Computed values

- SrPdCuZn$_{2}$ (Imm2): r²SCAN width of hyperbolic range 0.00 eV, mean interband ε2 from 800 to 2500 nm 34
- Zr3RhGa5 (P-62m): r²SCAN wavelength (dip in reflectance) 420 nm, reflectance (dip in reflectance) 49 %